Within r²SCAN, CaZnTi2O6 [C2/c] is found to have a hole Fröhlich coupling constant of 4.78, an Eb (hole polaron) of 364 meV and an effective LO phonon energy ħω_LO of 69 meV.